{"compound": "hydrogenated amorphous silicon, with 10% H (modelled as H12Si108)", "system": "one N2 molecule, at one cell's bottleneck, in a ring of 16 Si atoms, centred 1.34 Å from the nearest atom of the undisturbed glass, closest contact N to H 2.07 Å", "method": "r2SCAN+rVV10", "remark": "not checked against measurements; a learned potential made the glass; for the intact gas, which may also react with the glass", "gas permeation barrier, taken as the maximum insertion energy along the easiest path through the glass with respect to the free gas [eV]": 1.74, "activation energy for diffusion, from the most stable site to the top of the easiest path through the glass [eV]": 1.58, "zero-point energy (ZPE) correction to the energy barrier for permeation [eV]": 0.04}
{"compound": "a-SiC:H (42 at.% H, Si40C44H60)", "system": "one NO molecule, diffusion bottleneck in a single cell, its center 1.58 Å from the closest atom of the guest-free glass, closest contact d(N–H) = 1.41 Å", "method": "r2SCAN+rVV10", "remark": "not checked against measurements; the glass is a bond-switching model; the search can miss sites where the gas takes an electron or reacts; for the intact gas, which may also react with the glass; what the saddle joins is unconfirmed; the gas is partly an ion, which semilocal DFT favours; the top is approximate, as no saddle converged", "gas permeation barrier, taken as the maximum insertion energy along the easiest path through the glass with respect to the free gas [eV]": 0.53, "activation energy for diffusion, from the most stable site to the top of the easiest path through the glass [eV]": 0.85, "zero-point energy (ZPE) correction to the energy barrier for permeation [eV]": 0.05}
{"compound": "Al3O3N (amorphous)", "system": "one H2 molecule", "method": "r2SCAN on r2SCAN+rVV10 geometries", "remark": "not checked against measurements; a learned potential made the glass; for the intact gas, which may also react with the glass", "activation energy for permeation, from the gas phase to the top of the easiest path through the glass (median of 5 cells) [eV]": 2.32, "median E_a for diffusion (highest transition state on the easiest route through the glass vs. the most stable site, n = 5 cells) [eV]": 1.88}
{"compound": "a-SiBCN containing 8 at.% H (Si28B24N54C8H10 cell)", "system": "one NH3 molecule", "method": "PBE0-D3(BJ) on r2SCAN+rVV10 geometries", "remark": "not checked against measurements; the glass is a bond-switching model; for the intact gas, which may also react with the glass; in some cells the gas only turns or shifts at the saddle, or the barrier is only a lower bound for its path, or a lower path may be missing, or counted from a lower form of the glass", "activation energy for permeation, from the gas phase to the top of the easiest path through the glass (median of 5 cells) [eV]": 0.51, "median E_a for diffusion (highest transition state on the easiest route through the glass vs. the most stable site, n = 5 cells) [eV]": 2.71}
{"compound": "Si32P4O74 model of phosphosilicate glass with one phosphorus atom per eight silicon atoms", "system": "one N2 molecule, at one supercell's bottleneck, ringed by 6 Si, 1 P and 7 O atoms and centred 1.99 Å from the nearest atom of the empty host, with a closest N–O contact of 2.55 Å", "method": "rev-vdW-DF2 on r2SCAN+rVV10 geometries", "remark": "not checked against measurements; the glass is a bond-switching model", "gas permeation barrier, taken as the maximum insertion energy along the easiest path through the glass with respect to the free gas [eV]": 1.25, "activation energy for diffusion, from the most stable site to the top of the easiest path through the glass [eV]": 1.48}
{"compound": "amorphous Ta2O5", "system": "one H2O molecule, at one cell's bottleneck, in a ring of 5 Ta and 5 O atoms, centred 1.7 Å from the nearest atom of the undisturbed glass, closest contact H to O 1.77 Å", "method": "r2SCAN on r2SCAN+rVV10 geometries", "remark": "not checked against measurements; a learned potential made the glass; for the intact gas, which may also react with the glass; a lower path may be missing", "gas permeation barrier, taken as the maximum insertion energy along the easiest path through the glass with respect to the free gas [eV]": 1.26, "activation energy for diffusion, from the most stable site to the top of the easiest path through the glass [eV]": 2.21}
{"compound": "carbon-doped oxide (SiCOH) with one CH3 per Si (amorphous Si22C22O33H66 model)", "system": "one HCl molecule, diffusion bottleneck in a single cell, its center 1.44 Å from the closest atom of the guest-free glass, closest contact d(H–O) = 1.96 Å", "method": "r2SCAN+rVV10", "remark": "not checked against measurements; the glass is a bond-switching model; a lower path may be missing; the top is approximate, as no saddle converged", "gas permeation barrier, taken as the maximum insertion energy along the easiest path through the glass with respect to the free gas [eV]": 0.02, "activation energy for diffusion, from the most stable site to the top of the easiest path through the glass [eV]": 0.51, "zero-point energy (ZPE) correction to the energy barrier for permeation [eV]": 0.06}
{"compound": "reduced-density amorphous SiO2", "system": "one triplet O2 molecule, single-cell bottleneck, center-to-nearest-atom distance 3.15 Å in the pristine glass, closest gas–glass approach 3.12 Å between O and O", "method": "PBE0-D3(BJ) on r2SCAN+rVV10 geometries", "remark": "not checked against measurements; the glass is a bond-switching model; the search can miss sites where the gas takes an electron or reacts; the top is approximate, as no saddle converged", "gas permeation barrier, taken as the maximum insertion energy along the easiest path through the glass with respect to the free gas [eV]": -0.15, "activation energy for diffusion, from the most stable site to the top of the easiest path through the glass [eV]": 0.06}
{"compound": "amorphous Si2N2O", "system": "one triplet O2 molecule, at one cell's bottleneck, centred 1 Å from the nearest atom of the undisturbed glass, closest contact O to O 2.14 Å", "method": "rev-vdW-DF2 on r2SCAN+rVV10 geometries", "remark": "not checked against measurements; a learned potential made the glass; the search can miss sites where the gas takes an electron or reacts; for the intact gas, which may also react with the glass; the gas reacts beyond the saddle; the gas is partly an ion, which semilocal DFT favours; another electronic state may be lower", "gas permeation barrier, taken as the maximum insertion energy along the easiest path through the glass with respect to the free gas [eV]": 5.14, "activation energy for diffusion, from the most stable site to the top of the easiest path through the glass [eV]": 5.07}
{"compound": "hydrogenated amorphous silicon carbon nitride (SiCN:H) with 21 at.% H (model composition Si46N32C26H28)", "system": "one N2 molecule, diffusion bottleneck in a single cell, its center 1.21 Å from the closest atom of the guest-free glass, closest contact d(N–H) = 1.93 Å", "method": "PBE0-D3(BJ) on r2SCAN+rVV10 geometries", "remark": "not checked against measurements; the glass is a bond-switching model; for the intact gas, which may also react with the glass; the gas only turns or shifts at the saddle; the gas is partly an ion, which semilocal DFT favours", "gas permeation barrier, taken as the maximum insertion energy along the easiest path through the glass with respect to the free gas [eV]": 4.39, "activation energy for diffusion, from the most stable site to the top of the easiest path through the glass [eV]": 4.61}
{"compound": "OSG (SiCOH) with two methyl groups per three Si atoms (modeled as Si27C18O45H54)", "system": "one CO2 molecule, diffusion bottleneck in a single cell, its center 2.02 Å from the closest atom of the guest-free glass, closest contact d(O–H) = 2.14 Å", "method": "PBE0-D3(BJ) on r2SCAN+rVV10 geometries", "remark": "not checked against measurements; the glass is a bond-switching model", "gas permeation barrier, taken as the maximum insertion energy along the easiest path through the glass with respect to the free gas [eV]": 0.36, "activation energy for diffusion, from the most stable site to the top of the easiest path through the glass [eV]": 0.62}
{"compound": "organosilicate glass (SiCOH) with CH2 as a quarter of its bridges (modelled as Si32C16O48H32)", "system": "one Kr atom, at one cell's bottleneck, in a ring of 8 Si, 2 C and 6 O atoms, centred 1.7 Å from the nearest atom of the undisturbed glass, closest contact Kr to H 2.77 Å", "method": "rev-vdW-DF2 on r2SCAN+rVV10 geometries", "remark": "not checked against measurements; the glass is a bond-switching model", "gas permeation barrier, taken as the maximum insertion energy along the easiest path through the glass with respect to the free gas [eV]": 1.07, "activation energy for diffusion, from the most stable site to the top of the easiest path through the glass [eV]": 1.29}